1. Mg2HgZnS4 (space group I-42m): vdW-DF-cx calculated energy band gap 1.88 eV
2. monoclinic NbVS$_4$ (space group C2/m): vdW-DF2 (remark: doubtful: it includes the strain energy of another functional's geometry) ΔE$_f$ -1.05 eV/atom